Calculated properties

With PBE, we obtain for Cu2InScO4 (P-31m) (+3% uniaxial strain along [0001]) a calculated lowest direct bandgap of 1.073 eV.